First-principles data

r2SCAN run on Zn4GaAl [Pmmm] finished: states at the Fermi level = 0.27 per eV per atom